First-principles data

With r2SCAN, we obtain for the (10-17) surface plane of MgNbO3 (space group R3c) a surface energy of 1.32 J/m².